DFT results

compound, space group, system, functional, hole mobility calculated with full matrix elements [cm²/(V s)]
Ca₄SbBr₅, Cmmm, carriers: holes, "full matrix elements in PBEsol, on HSE06's bands", 15
w-boron nitride, P6₃mc, carriers: holes, "full matrix elements in PBEsol, on HSE06's bands", 540
2H-MoSe2, P63/mmc, -, "full matrix elements in PBEsol, on HSE06's bands", 150
InAl2Sb3, P3m1, carriers: holes, "full matrix elements in PBEsol, on HSE06's bands", 850
AgTmPo₂, P3̄m1, carriers: holes, "full matrix elements in PBEsol, on HSE06's bands", 200
ZrBr2, P63/mmc, carriers: holes, "full matrix elements in PBEsol, on HSE06's bands", 1000
ordered In₀.₅Ga₀.₂₅Al₀.₂₅Te, P3m1, carriers: holes, "full matrix elements in PBEsol, on HSE06's bands", 160
indium monotelluride, Pnnm, carriers: holes, "full matrix elements in PBEsol, on HSE06's bands", 150